Simulation summary

C16H12Te2 (space group P21, monoclinic)
functional: r²SCAN+D3(BJ)
ΔHf: 0.03 eV per atom

GaVO4 (space group P2/c, monoclinic)
functional: SCAN+rVV10
ΔHf: -2.40 eV per atom

Ti3Nb3Pt2 (space group Pmm2)
functional: DFT (r2SCAN)
ΔHf: -0.62 eV per atom

Mo4CrAlN2 (space group P-6m2)
functional: DFT (r2SCAN)
ΔHf: -0.04 eV per atom